{"formula": "ordered AlP0.5Sb0.5", "sg": "R3m, rhombohedral", "case": "on the lattice of Ga2PSb", "xc": "HSE06", "computed smallest direct gap [eV]": 1.254}
{"formula": "Cs2GeP2", "sg": "Ibam, orthorhombic", "case": "-2.4% biaxial strain in the (100) plane", "xc": "r2SCAN+SOC", "computed smallest direct gap [eV]": 1.925}